DFT results

compound & symmetry & functional & ΔHf [eV per atom] \\
\hline
SnHfZn₄O₈ & P2/m, #10 & MACE-MPA-0 (machine-learned potential) & -2.0 \\
TiAgTl₂F₆ & Fm3̄m, #225 & SevenNet-l3i5 (machine-learned potential) & -2.3 \\
Nb₂GaScO₈ & C222, #21 & r2SCAN meta-GGA & -3.0 \\
SnPdNi₂ & Fm3̄m, #225 & GGA-PBE & -0.2 \\